First-principles data

| Compound | Symmetry | Case | Method | Remark | Result |
|---|---|---|---|---|---|
| CaRuSn | - | (100) film, approximately 9 Å thick, indexed in the ordered unit cell, with Cd on the outermost Ca sites | rev-vdW-DF2 | doubtful: a label or description may not fit the structure that was computed | work function 4.45 eV |
| L12 NbRu3 | Pm-3m | (311) surface, 7.0 Å film | SOGGA | - | density of states within about 0.2 eV of the Fermi level 1.123 states/eV per atom |
| Ca2VO3 | No. 12 | neutral O vacancy defect (next to 3 Ca and 3 V), calculated in a cell of 48 atoms | optB88-vdW | - | net spin moment of the cell 0.000 μB; largest spin moment on one atom 2.428 μB |
| RuCo4InGa2 | No. 139 | - | PET-OMat-S (machine-learned potential) | - | shear modulus (Hill average) 60.71 GPa; Young's modulus (Hill average) 161.8 GPa; highest zone-centre vibration of the computed cell 275.7 cm⁻¹; Poisson's ratio (Hill average) 0.332; longitudinal speed of sound in a polycrystal 5.040 km/s; transverse speed of sound in a polycrystal 2.526 km/s |
| RbAuCdS2(0 0 1) surface | No. 54 | 13.9 Å slab | PBEsol | - | ionization energy 3.57 eV |
| Zr3CAs(1 1 0) surface | No. 63 | 13.3 Å slab | r2SCAN+rVV10 | - | density of states within about 0.2 eV of the Fermi level 0.604 states/eV per atom |
| CsC8 | No. 191 | - | PET-OMat-S (machine-learned potential) | - | volume 14.8 Å³/atom |
| YHBrI | No. 186 | - | rVV10 | - | mean electron effective mass 0.86 m_e |
| delta-Al3Ni2 | - | Sn substitutional on Al (11-fold site), 1 out of 18 | MS-PBEl | doubtful: it includes the strain energy of another functional's geometry | substitution energy 0.53 eV |
| Cu2HgSnS2Se2 | No. 42 | Cl substitutional on Se, dopant: Cl, 25% | N12-SX | - | calculated gap between filled and empty levels 0.061 eV; net spin moment of the cell 0.997 μB; largest spin moment on one atom 0.218 μB |
| Ba2Au3Sn4Ge | No. 115 | neutral Sn on the Au site (5-fold site), 30-atom supercell, elemental reference states | HSE06 | doubtful: it includes the strain energy of another functional's geometry | formation energy 0.79 eV |
| Ca3SiO | No. 74 | Pd substitutional on Ca (10-fold site), 1 out of 18 | LDA | doubtful: it includes the strain energy of another functional's geometry | substitution energy 2.18 eV |
| Ti3InAl2(1 0 1) surface | No. 123 | 8.4 Å slab | PBEsol | - | surface energy 1.89 J/m2 |
| Pb3Sn2S2Se3(11-20) surface | No. 160 | 8.4 Å slab | r2SCAN+rVV10+SOC | doubtful: it includes the strain energy of another functional's geometry | surface energy 0.34 J/m2 |
| 1T-NbTe2 | No. 164 | Zr substitutional on Nb, 1 out of 9 | r2SCAN+D3(BJ) | - | density of states within about 0.4 eV of the Fermi level 0.574 states/eV per atom |
| Ta4FeCo | I422 | neutral Ta-on-Fe antisite, 24-atom cell, from the pure elements | HSE06 | doubtful: it includes the strain energy of another functional's geometry | formation energy 0.93 eV |
| La2Ir4AsP3 | No. 115 | Pb substitutional on As, 1 out of 4 | r²SCAN | - | substitution energy 2.97 eV |
| In5GaP6 | C2 | (100) surface, 12.3 Å film | HISS | - | calculated smallest direct gap 2.218 eV |
| Y8Zn2In(1 1 0) surface | No. 12 | 9.6 Å slab | r²SCAN | - | surface energy 1.09 J/m2 |
| Al4P2AsSb | No. 156 | - | BEEF-vdW | - | calculated band gap 0.61 eV |
| Ti2IrPdCu2Al2 | No. 115 | Au substitutional on Pd, 1 out of 4 | HSE06 | doubtful: it includes the strain energy of another functional's geometry | substitution energy 0.71 eV |
| Ba2Sr2N2FBr | No. 10 | - | r²SCAN | doubtful | hole mass (harmonic mean over directions) 2.310 m_e |
| CuPS | Pnma | neutral S-on-P antisite, 24-atom cell, from the pure elements | LDA | doubtful: it includes the strain energy of another functional's geometry | formation energy 0.85 eV |
| La3PAs2(0 0 1) surface | No. 71 | 12.9 Å slab | r²SCAN | - | electron affinity 3.44 eV |